Simulation summary

[DFT (PBEsol)] amorphous Ir80N20, melt-quenched (remark: some light atoms bonded to each other; a learned potential made the glass): density d = 18.3 g/cc
[ωB97M-V//ωB97X-D3(BJ)] the gas-phase dissociation InMe(vinyl) → In(vinyl) + CH3 (remark: not checked against measurements): bond dissociation energy at 0 K = 1.10 eV
[DFT (r2SCAN)] rhombohedral ZnInGaO4 in R3m, interstitial silicon (Si_i) (remark: the spin is unsure; a lower state may be missing; the guest may have taken a host atom's site): number of unpaired electrons in the +3 charge state = 1
[hybrid DFT (HSE06)] Si, carbon–oxygen complex (C_i–O_i), charge +1, spin 1/2, about Cs symmetry, nucleus: Si with 1 O at 1.77 Å, 1 C at 1.82 Å and 3 Si at 2.32 to 2.59 Å, 1.82 Å from the atom with the most spin, mean of 2 alike (remark: sensitive to the k-mesh): integrated spin magnetization in the atom's Voronoi volume = 0.013 electrons, s-projected spin magnetization within the atom's PAW sphere = -0.004 electrons, spin-up minus spin-down p occupation in the atom's PAW sphere = -0.011 electrons, d-orbital spin population in the atom's PAW sphere = 0.015 electrons